Simulation summary

compound & symmetry & method & result \\
\hline
BiI₂Mn₂SbSe₄ & Cm & PBEsol & density 6.430 g/cm³; mean distance to the nearest neighbour 2.681 Å; lattice constant a 13.13 Å; lattice constant b 4.035 Å; lattice constant c 9.849 Å; β of the conventional cell 91.60 ° \\
ordered Hf₀.₁₂₅Zr₀.₈₇₅C & C2/m & r2SCAN & density 7.286 g/cm³; mean distance to the nearest neighbour 2.345 Å; lattice constant a 11.52 Å; lattice constant b 6.652 Å; lattice constant c 5.762 Å; β of the conventional cell 109.5 ° \\
HfZr3 & Imm2 & PBE & density 8.104 g/cm³; mean distance to the nearest neighbour 3.166 Å; lattice constant a 3.227 Å; lattice constant b 10.28 Å; lattice constant c 5.587 Å; mean distance from Hf to its 12 nearest neighbours 3.198 Å \\
ordered NiPt₃Ge₀.₅Si₁.₅ & Pm & PBE & density 13.67 g/cm³; mean distance to the nearest neighbour 2.394 Å; lattice constant a 6.353 Å; lattice constant b 3.633 Å; lattice constant c 7.612 Å; β of the conventional cell 92.16 ° \\